First-principles data

Calculations on Y2ScInN4 (space group I-4m2, #119) (+4.5% (001) biaxial strain) with GGA-PBE yield a lowest optical phonon at the zone centre (negative if imaginary) of -168.0 cm⁻¹.